Simulation summary

Crystal  System  Theory  Remark  Smallest-magnitude principal component of A(²⁷Al) [MHz]  Principal ²⁷Al hyperfine coupling of second-largest magnitude [MHz]  Largest-magnitude principal value of the ²⁷Al hyperfine tensor [MHz]
AlN  boron substitutional on aluminum paired with a nitrogen interstitial (B_Al–N_i), charge +2, spin 1/2, about Cs symmetry, nucleus: Al with 4 N at 1.85 to 2.09 Å, 2.98 Å from the atom with the most spin, mean of 2 alike  HSE06  the isotropic part lacks core polarization  24.4  24.7  37.4